When an In atom (with a share of the trapped electrons; neighbours O at 2.04, 2.12, 2.16, 2.29 and 2.52 Å; nearest metal In at 2.85 Å; 4.98 Å from the defect) at interstitial H (charge -1; as a hydroxyl; nearest metals Ga at 2.7 Å, In at 2.8 Å, In at 2.8 Å, Zn at 2.9 Å and In at 2.9 Å) in amorphous InGaZnO4 (a-InGaZnO4) is calculated with LAK on r2SCAN geometries (remark: such values missed their lab check, which had only other elements; a learned potential made the glass; it may ionize in a larger cell; metals trap two of the electrons, and in HSE06 such forms are almost never as stable as charge +1), the quadrupole coupling C_Q of ¹¹⁵In is -243 MHz and the field-gradient asymmetry η is 0.35.